First-principles data

With GGA-PBEsol, we obtain for rhombohedral PbMgS2 in R3m, rhombohedral (at 3 gigapascals) (remark: doubtful) a hole conductivity effective mass (directional harmonic mean) of 0.660 mₑ.